Task: estimate the PET-MAD-S 1.6 (machine-learned potential) result for CaGa2O4 [Fd-3m].
Answer: average lattice thermal conductivity at room temperature 6.498 W/m·K and average κ_L at room temperature (isotopically pure) 6.523 W/m·K

Q: What does PET-OMAD-S (machine-learned potential) give for LiBeP [P4/nmm] (+0.75% [001] uniaxial strain)?
A: The average lattice thermal conductivity at room temperature is 9.802 W/m·K, the lattice thermal conductivity perpendicular to the c axis at room temperature is 12.12 W/m·K, the κ_L along the c axis at room temperature is 5.168 W/m·K and the average κ_L at room temperature (isotopically pure) is 9.921 W/m·K.

Task: estimate the r2SCAN result for Zn2SeS [P-4m2] (3 + 3 superlattice) (remark: doubtful).
Answer: average lattice thermal conductivity at room temperature 14.43 W/m·K

As measured, InSe (γ, R3m) has a thermal conductivity of 10.42 W/(m K) (in the basal plane).
Task: estimate the PET-OMAD-S (machine-learned potential) result for indium(II) selenide [Pnnm] (remark: doubtful: it relaxed to a cell whose proportions differ from the given one's by over 8%).
Answer: average lattice thermal conductivity at room temperature 2.412 W/m·K and average κ_L at room temperature (isotopically pure) 2.436 W/m·K

Q: What does PET-OMat-S (machine-learned potential) give for GaAl2B2N5 [R3m] (-2.25% biaxial strain in the (0001) plane)?
A: The average lattice thermal conductivity at room temperature is 21.01 W/m·K, the lattice thermal conductivity perpendicular to the c axis at room temperature is 22.19 W/m·K, the κ_L along the c axis at room temperature is 18.67 W/m·K and the average κ_L at room temperature (isotopically pure) is 21.34 W/m·K.

Task: estimate the r2SCAN result for AlIn3Sb4 [P-43m] (remark: doubtful: two programs disagree under PBEsol).
Answer: average lattice thermal conductivity at room temperature 13.19 W/m·K and average κ_L at room temperature (isotopically pure) 13.27 W/m·K

Task: estimate the PET-MAD-S 1.6+D3(BJ) (machine-learned potential) result for MgTe [P42/mnm].
Answer: average lattice thermal conductivity at room temperature 5.208 W/m·K, lattice thermal conductivity perpendicular to the c axis at room temperature 4.619 W/m·K, κ_L along the c axis at room temperature 6.385 W/m·K and average κ_L at room temperature (isotopically pure) 5.351 W/m·K

Task: estimate the PET-OMAD-S (machine-learned potential) result for Al3As2Sb [I-4m2] (external pressure of 6 GPa).
Answer: average lattice thermal conductivity at room temperature 21.32 W/m·K, lattice thermal conductivity perpendicular to the c axis at room temperature 24.08 W/m·K and average κ_L at room temperature (isotopically pure) 21.49 W/m·K

Task: estimate the PET-MAD-S 1.6 (machine-learned potential) result for BeZnSeTe [Pmm2] (+3.6% [001] uniaxial strain).
Answer: average lattice thermal conductivity at room temperature 17.77 W/m·K and average κ_L at room temperature (isotopically pure) 19.23 W/m·K

Task: estimate the PBEsol result for sodium monoxide [P4_2/mnm].
Answer: average lattice thermal conductivity at room temperature 7.374 W/m·K, lattice thermal conductivity perpendicular to the c axis at room temperature 6.416 W/m·K, κ_L along the c axis at room temperature 9.291 W/m·K and average κ_L at room temperature (isotopically pure) 7.375 W/m·K

Q: What does PET-MAD-S 1.6 (machine-learned potential) give for GaB2P3 [Imm2] (remark: doubtful)?
A: The average lattice thermal conductivity at room temperature is 91.43 W/m·K and the average κ_L at room temperature (isotopically pure) is 97.26 W/m·K.

Task: estimate the PBEsol result for Ga3SbN2 [Cmc2_1].
Answer: average lattice thermal conductivity at room temperature 16.58 W/m·K and average κ_L at room temperature (isotopically pure) 17.01 W/m·K